formula  space group  functional  result
VMn2Ru3  P4/mmm  r2SCAN + spin-orbit coupling  magnetocrystalline anisotropy constant 1.09 MJ/m³; magnetic anisotropy energy (MAE) 0.27 meV per magnetic atom
NiPdPt2  P4/mmm  r2SCAN + spin-orbit coupling  magnetocrystalline anisotropy constant 1.43 MJ/m³; magnetic anisotropy energy (MAE) 0.50 meV per magnetic atom; μ₀H_K 8.6 T
CrPd6Ag  P4/mmm  r2SCAN + spin-orbit coupling  magnetocrystalline anisotropy constant -0.55 MJ/m³; magnetic anisotropy energy (MAE) -0.41 meV per magnetic atom
MoPt9Zn2  P4/mmm  r2SCAN + spin-orbit coupling  magnetocrystalline anisotropy constant 0.16 MJ/m³; magnetic anisotropy energy (MAE) 0.18 meV per magnetic atom
LaNi4Cu  Cmmm  r2SCAN + spin-orbit coupling  magnetocrystalline anisotropy constant 0.087 MJ/m³; magnetic anisotropy energy (MAE) 0.012 meV per magnetic atom
RbMnNpO6  P312  r2SCAN + spin-orbit coupling  magnetocrystalline anisotropy constant -0.14 MJ/m³; magnetic anisotropy energy (MAE) -0.13 meV per magnetic atom
Co2RhIr9  P4/mmm  r2SCAN + spin-orbit coupling  magnetocrystalline anisotropy constant 0.50 MJ/m³; magnetic anisotropy energy (MAE) 0.25 meV per magnetic atom
Sc4CoNi2Rh  R-3m  r2SCAN + spin-orbit coupling  magnetocrystalline anisotropy constant 0.0053 MJ/m³; magnetic anisotropy energy (MAE) 0.0014 meV per magnetic atom